Formula  Space group  Theory  Result
tetragonal Th₂Al  I4/mcm  DFT-r2SCAN  lowest plasma frequency of any direction 3.48 eV; highest plasma frequency of any direction 4.83 eV; root-mean-square Fermi velocity 4.13 10⁵ m/s; resistivity times mean free path 13.9 10⁻¹⁶ Ω m²; resistivity times mean free path, along the best axis 9.6 10⁻¹⁶ Ω m²; resistivity times mean free path, along the worst axis 17.9 10⁻¹⁶ Ω m²
tetragonal Zr₃In  I4/mmm  DFT-PBE  lowest plasma frequency of any direction 2.56 eV; highest plasma frequency of any direction 4.09 eV; root-mean-square Fermi velocity 3.39 10⁵ m/s; resistivity times mean free path 13.6 10⁻¹⁶ Ω m²; resistivity times mean free path, along the best axis 11.1 10⁻¹⁶ Ω m²; resistivity times mean free path, along the worst axis 24.8 10⁻¹⁶ Ω m²
orthorhombic KPt₄P₂  Cmmm  DFT-r2SCAN  lowest plasma frequency of any direction 1.79 eV; highest plasma frequency of any direction 3.75 eV; root-mean-square Fermi velocity 5.33 10⁵ m/s; resistivity times mean free path 27.3 10⁻¹⁶ Ω m²; resistivity times mean free path, along the best axis 19.9 10⁻¹⁶ Ω m²; resistivity times mean free path, along the worst axis 68.7 10⁻¹⁶ Ω m²
Nb3Te2  I4/mmm  DFT-r2SCAN  lowest plasma frequency of any direction 1.73 eV; highest plasma frequency of any direction 5.12 eV; root-mean-square Fermi velocity 5.69 10⁵ m/s; resistivity times mean free path 16.6 10⁻¹⁶ Ω m²; resistivity times mean free path, along the best axis 11.9 10⁻¹⁶ Ω m²; resistivity times mean free path, along the worst axis 80.3 10⁻¹⁶ Ω m²
hexagonal Li₅BCH₂  P6̄m2  DFT-r2SCAN  lowest plasma frequency of any direction 0.61 eV; highest plasma frequency of any direction 4.89 eV; root-mean-square Fermi velocity 7.14 10⁵ m/s; resistivity times mean free path 22.9 10⁻¹⁶ Ω m²; resistivity times mean free path, along the best axis 15.3 10⁻¹⁶ Ω m²; spin polarisation of the current, negative for the minority spin 0.0 %
hexagonal SnNbSe₂  P6̄m2  DFT-r2SCAN  lowest plasma frequency of any direction 1.96 eV; highest plasma frequency of any direction 4.36 eV; root-mean-square Fermi velocity 6.52 10⁵ m/s; resistivity times mean free path 27.6 10⁻¹⁶ Ω m²; resistivity times mean free path, along the best axis 21.2 10⁻¹⁶ Ω m²; resistivity times mean free path, along the worst axis 71.2 10⁻¹⁶ Ω m²
CsP2  P21/m  DFT-r2SCAN  lowest plasma frequency of any direction 0.23 eV; highest plasma frequency of any direction 3.17 eV; root-mean-square Fermi velocity 4.87 10⁵ m/s; resistivity times mean free path 77.1 10⁻¹⁶ Ω m²; resistivity times mean free path, along the best axis 26.5 10⁻¹⁶ Ω m²; spin polarisation of the current, negative for the minority spin 0.0 %
cubic BaSb₃  Pm3̄m  r²SCAN+rVV10  lowest plasma frequency of any direction 6.51 eV; highest plasma frequency of any direction 6.51 eV; root-mean-square Fermi velocity 9.94 10⁵ m/s; resistivity times mean free path 12.3 10⁻¹⁶ Ω m²; resistivity times mean free path, along the best axis 12.3 10⁻¹⁶ Ω m²; resistivity times mean free path, along the worst axis 12.3 10⁻¹⁶ Ω m²
orthorhombic PaRuGa₂  Cmcm  DFT-r2SCAN  lowest plasma frequency of any direction 2.78 eV; highest plasma frequency of any direction 3.61 eV; root-mean-square Fermi velocity 3.26 10⁵ m/s; resistivity times mean free path 16.1 10⁻¹⁶ Ω m²; resistivity times mean free path, along the best axis 13.1 10⁻¹⁶ Ω m²; resistivity times mean free path, along the worst axis 20.8 10⁻¹⁶ Ω m²
L12 Pt3Ge  Pm-3m  DFT-PBEsol  lowest plasma frequency of any direction 2.89 eV; highest plasma frequency of any direction 2.89 eV; root-mean-square Fermi velocity 3.61 10⁵ m/s; resistivity times mean free path 22.5 10⁻¹⁶ Ω m²; resistivity times mean free path, along the best axis 22.5 10⁻¹⁶ Ω m²; resistivity times mean free path, along the worst axis 22.5 10⁻¹⁶ Ω m²
YAgSb2  P4/nmm  r²SCAN+rVV10  lowest plasma frequency of any direction 2.07 eV; highest plasma frequency of any direction 5.41 eV; root-mean-square Fermi velocity 8.26 10⁵ m/s; resistivity times mean free path 22.8 10⁻¹⁶ Ω m²; resistivity times mean free path, along the best axis 17.2 10⁻¹⁶ Ω m²; resistivity times mean free path, along the worst axis 67.5 10⁻¹⁶ Ω m²
TiFeSb  F-43m  DFT-PBE  lowest plasma frequency of any direction 2.76 eV; highest plasma frequency of any direction 2.76 eV; root-mean-square Fermi velocity 2.61 10⁵ m/s; resistivity times mean free path 17.6 10⁻¹⁶ Ω m²; resistivity times mean free path, along the best axis 17.6 10⁻¹⁶ Ω m²; resistivity times mean free path, along the worst axis 17.6 10⁻¹⁶ Ω m²
tetragonal CaNi₂P₂  I4/mmm  DFT-r2SCAN  lowest plasma frequency of any direction 4.39 eV; highest plasma frequency of any direction 5.36 eV; root-mean-square Fermi velocity 5.49 10⁵ m/s; resistivity times mean free path 12.2 10⁻¹⁶ Ω m²; resistivity times mean free path, along the best axis 10.1 10⁻¹⁶ Ω m²; resistivity times mean free path, along the worst axis 13.7 10⁻¹⁶ Ω m²
NbW  Imma  DFT-r2SCAN  lowest plasma frequency of any direction 6.16 eV; highest plasma frequency of any direction 7.64 eV; root-mean-square Fermi velocity 7.52 10⁵ m/s; resistivity times mean free path 7.9 10⁻¹⁶ Ω m²; resistivity times mean free path, along the best axis 6.7 10⁻¹⁶ Ω m²; resistivity times mean free path, along the worst axis 10.0 10⁻¹⁶ Ω m²
Fe3GaH  Pm-3m  DFT-PBE  lowest plasma frequency of any direction 3.52 eV; highest plasma frequency of any direction 3.52 eV; root-mean-square Fermi velocity 2.73 10⁵ m/s; resistivity times mean free path 11.7 10⁻¹⁶ Ω m²; resistivity times mean free path, along the best axis 11.7 10⁻¹⁶ Ω m²; resistivity times mean free path, along the worst axis 11.7 10⁻¹⁶ Ω m²
orthorhombic Ru₂VGa  Cmcm  DFT-PBE  lowest plasma frequency of any direction 1.33 eV; highest plasma frequency of any direction 1.83 eV; root-mean-square Fermi velocity 2.10 10⁵ m/s; resistivity times mean free path 44.6 10⁻¹⁶ Ω m²; resistivity times mean free path, along the best axis 33.7 10⁻¹⁶ Ω m²; resistivity times mean free path, along the worst axis 60.8 10⁻¹⁶ Ω m²